First-principles data

r²SCAN run on Ba2BiHgO6 [R-3] finished: energy of formation = -1.65 eV per atom
r2SCAN+rVV10 run on Zr3Co3CuSnBi2 [#156] finished: energy of formation = -0.35 eV per atom
HSE06 run on beryllium sulfide (BeS2) [#113] finished: energy of formation = -0.67 eV per atom
r²SCAN run on tantalum cobalt nickel boride (Ta2Co13Ni8B6) [#225] finished: energy of formation = -0.26 eV per atom
r²SCAN run on Cu13Al2SnS16 [Pmm2] finished: energy of formation = -0.50 eV per atom
r2SCAN+U run on gadolinium copper titanium oxide (Gd2CuTiO6) [#11] finished: energy of formation = -3.10 eV per atom
r²SCAN run on Sr-Ag compound Sr7Ag3 [#186] finished: energy of formation = -0.17 eV per atom
r²SCAN run on orthorhombic-I HfO2 [Pbca] finished: energy of formation = -3.79 eV per atom [experiment: HfO2 (phase not stated): formation enthalpy -271.5 kcal/mol (298 K)]
r2SCAN+rVV10 run on magnesium antimonide (MgSb2) [#96] finished: energy of formation = -0.17 eV per atom
r2SCAN+rVV10 run on yttrium sulfide [#62] finished: energy of formation = -2.42 eV per atom [experiment: Y2S3 (P21/m): formation enthalpy -1180 kJ/mol (298 K)]
r²SCAN run on triclinic gadolinium pyrosilicate finished: energy of formation = -3.44 eV per atom
r²SCAN run on rubidium potassium bismuth oxide (Rb2KBi3O9) [#123] finished: energy of formation = -1.19 eV per atom